Formula; Space group; Theory; Imaginary part of the interband dielectric function at 3 eV; Imaginary part of the interband dielectric function at 5 eV
Ti₅Ru₆Ga; Immm; r2SCAN; 29; 13